When an Al atom (bonded to 3 O at 1.71 to 1.78 Å and 1 N at 1.89 Å; bonded to the added N; 0.5 Å into the amorphous Al2O3 from the interface) at an O vacancy with added N (charge +1; 0.1 Å into the amorphous In3GaZn2O8 from the interface) in a stack of a-Al₂O₃/a-In₃GaZn₂O₈ stack is calculated with hybrid DFT (HSE06) (remark: one small model of the interface), the IAO atomic charge of aluminum in the electronic ground state is 1.31 e. We ran hybrid DFT (HSE06) on an Al atom (bonded to 4 O at 1.75 to 1.99 Å; 3.8 Å from the defect's centre; 2.9 Å into the amorphous Al2O3 from the interface) at an O vacancy with added F (charge +1; 0.9 Å into the amorphous Al2O3 from the interface) in a stack of a-Al₂O₃/a-InGaZnO₄ stack (remark: one small model of the interface; includes a wider rearrangement of the stack; atoms move off their sites) and found that its IAO atomic charge of aluminum in the electronic ground state is 1.38 e.